Simulation summary

Calculations on an Ag atom occupying a Sb lattice site (Ag_Sb) in BiSbTe3 [P2/m, monoclinic] (chemically ordered alloy) with HSE06 + a hydrogenic model with r2SCAN's band mass (remark: an unsure finite-size correction; spin-orbit coupling matters here, and is left out; less sure for a partly filled d or f shell; this method missed its lab check) yield a transition level above valence band (0/-1) of 0.00 eV, a transition level below conduction band (0/-1) of 0.63 eV, a transition level above valence band (-1/-2) of 0.00 eV and a transition level below conduction band (-1/-2) of 0.63 eV. Calculations on randomly placed Mo atoms on Cu sites in Cu [Fm-3m] (12.0 per 100 lattice sites, begun with parallel moments, atoms at rest, averaged over directions, two spin channels in parallel) with PBEsol + Kubo-Greenwood (remark: spin mixing could raise it; relaxed without spin) yield a residual resistivity of 135 μΩ cm and a residual resistivity per defect concentration of 11 μΩ cm per % of sites. With DD-PBE0 on HSE06 geometries, we obtain for a Si atom occupying a Ge lattice site complexed with an Y atom occupying a Ge lattice site (Si_Ge–Y_Ge) in quartz-type GeO2 (charge 0, spin 1/2, about C1 symmetry, nucleus: Y with 6 O at 2.04 to 3.06 Å, part of the defect, 2.48 Å from the atom with the most spin) (remark: a lower, rearranged state exists) a net spin on the atom (in its Voronoi cell) of -0.006 electrons. Calculations on a lone Nb ad-atom on Ru(10-10) with PBEsol (remark: the same calculation in r2SCAN+rVV10 missed its lab check on metal adatoms) yield an adsorption energy from the free atom (negative if bound) of -7.951 eV.